{"compound": "Y2Se3", "space_group": "Fddd", "method": "HSE06 hybrid DFT", "theoretical minimum direct energy gap [eV]": 2.11}
{"compound": "NaInSnO4", "space_group": "Pnma", "method": "HSE06 hybrid DFT", "theoretical minimum direct energy gap [eV]": 2.82}
{"compound": "SmPtAgSn2", "space_group": "P4/nmm", "method": "r2SCAN meta-GGA", "remark": "4f moments left out", "net magnetic moment μ [μ_B/atom]": 0.00}
{"compound": "RbPd2As2 (001)", "space_group": "I4/mmm", "system": "another cut", "method": "r2SCAN meta-GGA", "γ_surf [J m⁻²]": 0.49}
{"compound": "Yb4Sb2O", "space_group": "I4/mmm", "method": "r²SCAN+rVV10", "mean atomic volume [Å³ per atom]": 24.2}
{"compound": "CaAl2ThO6", "space_group": "Pmc2_1", "method": "r2SCAN meta-GGA", "calculated density [g/cm³]": 6.64, "cohesion energy [eV/atom]": 6.78}
{"compound": "TlTcO4Cl2", "space_group": "Fmm2", "method": "r²SCAN+rVV10", "theoretical energy band gap [eV]": 2.42}
{"compound": "Cd2SF2 (01-11)", "space_group": "P-3m1", "method": "r²SCAN+rVV10", "ionization potential (IP) [eV]": 5.88}
{"compound": "Mn3AlC", "space_group": "Pm-3m", "method": "r2SCAN meta-GGA", "mean atomic volume [Å³ per atom]": 12.4}
{"compound": "Mg2TiNi2 (001)", "space_group": "I4/mmm", "method": "RPBE", "RPBE ΔE_ads(*H) [eV]": -0.01, "adsorption energy of CO calculated with the RPBE functional [eV]": -0.53, "relative adsorption energy Ead(H) − Ead(CO) at the RPBE level [eV]": 0.52}
{"compound": "Ru2AuAl3", "space_group": "P-3m1", "method": "r2SCAN meta-GGA", "calculated density [g/cm³]": 9.61, "ΔE vs. competing phases [meV/atom]": 64, "cohesion energy [eV/atom]": 5.10, "DOS at EF [per eV per atom]": 0.27}
{"compound": "Sr2Pd2Cd (112)", "space_group": "Immm", "method": "r2SCAN meta-GGA", "work function Φ [eV]": 2.85}